Simulation summary

We ran DFT-PBEsol on S substituting for C (S<sub>C</sub>) in rhombohedral trinickel carbide (1 in 8) and found that its ΔE<sub>sub</sub> is 0.2 eV.